Simulation summary

Compound; Space group; Case; Theory; Remark; Result
YFe2C6; P-31m; -; optB88-vdW+U+SOC; doubtful: the cell's symmetry or starting geometry may have kept it from a lower structure; density of states N(E) averaged over approximately EF ± 0.2 eV 0.434 states/eV per atom
CaInVF6; P312; ε_[0001] = +2%, uniaxial; DFT-PBEsol; -; magnetization M 0.22 Bohr magnetons per atom